Simulation summary

r²SCAN-D4//ωB97X-D3(BJ) predicts that the gas-phase EI fragmentation RuH2(CO)2 + e⁻ → [RuH2(CO)]⁺ (rearrangement ion) + CO + 2e⁻ (remark: not checked against measurements; a ground state's spin is unsure) has a 0 K thermochemical threshold energy of 10.25 eV. CCSD(T)//ωB97X-D3(BJ) gives the gas-phase dissociative ionization e⁻ + BrF2 → BrF⁺ + F + 2 e⁻ (remark: not checked against measurements) a 0 K thermochemical threshold energy of 12.81 eV. B2GP-PLYP-D3(BJ)//ωB97X-D3(BJ) gives the gas-phase dissociative ionization e⁻ + RuCpEt(CO)2 → RuEt(CO)2 + Cp⁺ + 2 e⁻ (remark: not checked against measurements) a 0 K thermochemical threshold energy of 12.32 eV. CCSD(T)//ωB97X-D3(BJ) predicts that the gas-phase dissociative electron attachment e⁻ + Me2S2 → CH3SS⁻ + CH3 (parent molecule: dimethyl disulfide) (remark: not checked against measurements) has a 0 K thermochemical threshold energy of 0.73 eV. PBE0-D3(BJ)//ωB97X-D3(BJ) gives the electron-impact fragmentation of PO2Cl gas into the cation POCl⁺ and the atomic anion O⁻ (remark: not checked against measurements) a 0 K thermochemical threshold energy of 14.36 eV. CCSD(T)//ωB97X-D3(BJ) predicts that the gas-phase dissociative ionization e⁻ + AlHMe → AlMe + H⁺ + 2 e⁻ (remark: not checked against measurements) has a 0 K thermochemical threshold energy of 15.53 eV. ωB97M-V//ωB97X-D3(BJ) gives gas-phase AsH3⁺ formation via e⁻ + InCl3(AsH3) → InCl3 + AsH3⁺ + 2e⁻ (remark: not checked against measurements) a 0 K thermochemical threshold energy of 10.28 eV. ωB97M-V//ωB97X-D3(BJ) predicts that electron-impact cracking of Hf(NCO)4 gas to Hf(NCO)3⁺ + NCO + 2e⁻ (remark: not checked against measurements) has a 0 K thermochemical threshold energy of 12.71 eV. ωB97M-V//ωB97X-D3(BJ) predicts that the gas-phase dissociative ionization e⁻ + In(C5Me5)Me2 → In(C5Me5)Me + CH3⁺ + 2 e⁻ (remark: not checked against measurements) has a 0 K thermochemical threshold energy of 12.22 eV. B2GP-PLYP-D3(BJ)//ωB97X-D3(BJ) predicts that the gas-phase dissociative electron attachment e⁻ + CuH(hfac) → CuH + hfac⁻ (hfac: hexafluoroacetylacetonato) (remark: not checked against measurements) has a 0 K thermochemical threshold energy of -1.78 eV. r²SCAN-D4//ωB97X-D3(BJ) predicts that electron-impact ion-pair formation from gas-phase WO2(NH2) yielding WO2⁺ and NH2⁻ (remark: not checked against measurements) has a 0 K thermochemical threshold energy of 12.78 eV. B2GP-PLYP-D3(BJ)//ωB97X-D3(BJ) predicts that H⁻ production by DEA to gas-phase C2H3Cl with CH2CCl as the neutral fragment (parent molecule: chloroethylene) (remark: not checked against measurements) has a 0 K thermochemical threshold energy of 4.05 eV.